{"compound": "zinc-blende GaP", "space_group": "F-43m", "system": "P on Ga's site, charge +1, spin 1/2, about C3v symmetry, nucleus: Ga with 4 P at 2.35 to 2.43 Å, 4.57 Å from the atom with the most spin, mean of 6 alike", "method": "DD-PBE0 on HSE06 geometries", "remark": "the isotropic part lacks core polarization", "Fermi contact term for ⁶⁹Ga [MHz]": -4.48, "b(⁶⁹Ga) (axial hf term, A∥ = a + 2b) [MHz]": -0.47}
{"compound": "gallium mononitride", "system": "interstitial Li adjacent to a Cd substitutional on Ga, charge +1, spin 1/2, about Cs symmetry, nucleus: Ga with 4 N at 1.94 Å, 1.94 Å from the atom with the most spin, mean of 2 alike", "method": "HSE06 hybrid DFT", "remark": "the isotropic part lacks core polarization", "Fermi contact term for ⁶⁹Ga [MHz]": -100, "b(⁶⁹Ga) (axial hf term, A∥ = a + 2b) [MHz]": 2.23}
{"compound": "beta-Ga2O3", "space_group": "C2/m", "system": "Zn on Ga's site next to interstitial Li, charge +2, spin 1, on the Ga site with 4 O at a mean 1.84 Å, about Cs symmetry, nucleus: Ga with 4 O at 1.83 to 1.86 Å, 3.25 Å from the atom with the most spin", "method": "r2SCAN on HSE06 geometries", "remark": "the isotropic part lacks core polarization; in a test radical the isotropic part was over 25% off the all-electron value", "Fermi contact term for ⁶⁹Ga [MHz]": -29.1, "b(⁶⁹Ga) (axial hf term, A∥ = a + 2b) [MHz]": 0.61}
{"compound": "gallium monoarsenide", "system": "Ga vacancy adjacent to a Te substitutional on As, charge 0, spin 1, about C3v symmetry, nucleus: Ga with 4 As at 2.45 to 2.46 Å, 4.85 Å from the atom with the most spin, mean of 3 alike", "method": "DD-PBE0 on HSE06 geometries", "remark": "the ground state is unsure; probably depends on the cell's size; the isotropic part lacks core polarization", "Fermi contact term for ⁶⁹Ga [MHz]": -6.26, "b(⁶⁹Ga) (axial hf term, A∥ = a + 2b) [MHz]": 0.20}
{"compound": "indium gallium zinc oxide", "space_group": "P2/m", "system": "W substitutional on Ga, Ga and Zn ordered in rows, charge +1, spin 1, about Cs symmetry, nucleus: Ga with 4 O at 1.88 to 1.90 Å, 3.19 Å from the atom with the most spin", "method": "DD-PBE0 on HSE06 geometries", "remark": "the isotropic part lacks core polarization", "Fermi contact term for ⁶⁹Ga [MHz]": 117, "b(⁶⁹Ga) (axial hf term, A∥ = a + 2b) [MHz]": 2.14}